Simulation summary

the gas-phase dissociation TiHF → TiF + H; PBE0-D3(BJ)//ωB97X-D3(BJ) (remark: not checked against measurements); 0 K bond dissociation energy: 2.67 eV